Calculated properties

Si(100)-(2×1), with one H on each dimer atom by HSE06//r2SCAN+rVV10 (remark: a thin slab's edges, which may be those of its other face) -> absolute VBM position (vacuum level = 0) -5.43 eV, CBM vs. vacuum -3.59 eV
Ge(100)-(2×1), with one H on each dimer atom by HSE06+D3(BJ)//r2SCAN+rVV10 (remark: a thin slab's edges, which may be those of its other face) -> valence band maximum relative to the vacuum level -5.07 eV, conduction band minimum relative to the vacuum level -3.34 eV